Computed values

We ran PBEsol on Si: silicon with 3 B added and 4 Si removed, in charge state −1, structure 7de707 and found that its energy from the start is -0.67 eV.
We ran r²SCAN on GaN: the GaN(10−10) surface with 1 Mg and 1 O added, structure 788b47 and found that its energy from the start is -0.23 eV.